Computed values

When the (110) facet of cubic NiCuAl2 in Fm-3m (4.1 Å thick film) is calculated with r²SCAN, the avg. NN distance r_NN is 2.476 Å, the separation of the film's two opposite outermost atomic planes is 2.124 Å and the minimum interatomic distance is 2.461 Å. We ran GGA-PBEsol on tetragonal Ti4CoGe3 in I4/mcm and found that its formation energy is -0.66 eV/atom. When the (100) facet of tetragonal Mg3WRh4 in I4/mmm (4.3 Å thick film) is calculated with HSE, the calculated band-gap energy is 0.00 eV. When the (111) facet of cubic MgGa3 in Pm-3m (4.8 Å thick film) is calculated with HSE, the calculated band-gap energy is 0.00 eV. We ran PBE0 on orthorhombic Cs2InBr2Cl3 in Fmm2 (remark: doubtful: it relaxed to a cell whose proportions differ from the given one's by over 8%) and found that its calculated band-gap energy is 5.40 eV. When a neutral Ag self-interstitial in γ-brass Ag9In4 (Ag-rich case, periodic cell with 52 atoms) is calculated with SOGGA (remark: doubtful), the defect formation enthalpy ΔH_f is 1.50 eV. We ran PET-OMat-S (machine-learned potential) on rhombohedral TiNb5Ge3 in R3 and found that its mean atomic volume is 18.3 Å3/atom. We ran r²SCAN on the (001) surface of MnTiO3 in Pnma (10.2 Å film) (remark: not the ground state) and found that its E_vac − E_CBM is 3.56 eV. We ran WC on Pb substituting for Al (12-fold site) in Ti2Co3Al3 in P4mm (1 in 12) and found that its average DOS within approximately ±0.4 eV of the Fermi level is 0.659 states/eV per atom. We ran r2SCANh on P substituting for Sb in Fr2RbSb in P63/mmc (1 in 8) and found that its calculated largest gap near E_F is 0.401 eV and its calculated energy gap between occupied and unoccupied states is 0.401 eV. When a neutral Cu-on-Hf antisite in Hf2FePdCu2Al2 in Pmm2 (32-atom cell) is calculated with r²SCAN, the mean radial shift ⟨Δr⟩ of the defect's first neighbours (negative if inward) is -0.072 Å and the maximum atomic displacement in the host lattice is 0.200 Å. When Y2CS in P63/mmc is calculated with GGA-PBEsol (remark: without LO-TO splitting), the highest phonon wavenumber at q = 0 (without LO–TO splitting) is 536 1/cm. When substitutional Na in fcc iridium in Fm-3m (1 out of 27) is calculated with GGA-PBEsol, the average DOS within approximately ±0.4 eV of the Fermi level is 0.946 states/eV per atom. When Ag on the In site (11-fold site) in tetragonal ZrPtIn5 in P4/mmm (1 out of 20) is calculated with r²SCAN, the cell parameter a is 4.605 Å, the length of lattice vector c is 7.266 Å, the ⟨d_NN⟩ (dopant site, 11-fold coordination) is 3.059 Å and the change in average atomic volume is -0.845 %. When FePt4Ni7 in P-1 is calculated with MACE-MPA-0 (machine-learned potential), the formation energy is -0.10 eV/atom. When tetragonal ZrNi2Al5 in I4/mmm is calculated with r2SCAN+SOC, the average DOS within approximately ±0.4 eV of the Fermi level is 0.301 states/eV per atom. When Cl on the O site (site 2 of 3) in monoclinic BaHfAs2O8 in C2/m (1 out of 24) is calculated with r²SCAN, the cell parameter a is 8.744 Å, the b lattice parameter is 5.566 Å, the length of lattice vector c is 8.011 Å, the mean separation between the doped site and its nearest neighbour (NN) is 2.635 Å and the change in average atomic volume is 2.503 %. We ran GGA-PBEsol on the (11-20) facet of hexagonal Ru7Co in P-6m2 (5.4 Å thick film) and found that its workfunction is 4.60 eV. When Re on the Mg site in B8 magnesium telluride (1 out of 18) is calculated with revM11, the calculated energy gap between occupied and unoccupied states is 5.925 eV, the total spin magnetic moment of the cell is 1 μB and the largest local magnetic moment (spin contribution) is 1.064 μB. We ran GGA-PBEsol on a neutral Mn vacancy (7-fold site) in rhombohedral manganese selenide (MnSe) in R-3m (Se-rich case, periodic cell with 24 atoms) (remark: not the ground state) and found that its defect formation enthalpy ΔH_f is -1.16 eV. We ran r²SCAN on the (110) facet of cubic TaRu2In in Fm-3m (6.7 Å thick film) and found that its workfunction is 4.43 eV. We ran HSE on a thin (100)-oriented layer of EuZnSbF (about 8 Å thick, with phosphorus in place of the outermost antimony) and found that its largest local magnetic moment (spin contribution) is 6.837 μB. We ran HSE on a neutral Ti-on-Mo antisite (site 3 of 3) in monoclinic TiMo3Ge7Si in Pm (supercell size: 24 atoms) and found that its average DOS within approximately ±0.4 eV of the Fermi level is 0.345 states/eV per atom. We ran HISS on monoclinic Bi2Se3O10 in C2/c and found that its calculated largest gap near E_F is 5.795 eV and its calculated energy gap between occupied and unoccupied states is 5.795 eV.